Compound, Symmetry, System, Functional, Average volume per atom [A^3/atom]
Ga3N2Sb, #186, -, DFT-PBEsol, 16.0
GaAl3N4, #156, -0.8% uniaxial strain along [0001], DFT-r2SCAN, 10.6
La2Bi, #139, +2.25% biaxial strain in the (001) plane, MACE-MPA-0 (machine-learned potential), 35.4
Ge6SiO8, #186, -, MACE-MPA-0 (machine-learned potential), 16.1